When Cl on O's site in amorphous In-Zn oxide (In:Zn = 5:1) is calculated with HSE06 (relaxed in HSE06) (remark: a learned potential made the glass; not checked against measurements; the sites that gave a value needn't be typical), the σ(ΔE$_{rxn}$) over sites for filling V_O from ½Cl$_{2}$ (q = +2 → +1, E$_{F}$ = E$_{C}$) is 0.40 eV and the σ(ΔE$_{rxn}$) over sites for filling V_O from ½Cl$_{2}$ (q = 0 → +1, E$_{F}$ = E$_{C}$) is 0.79 eV.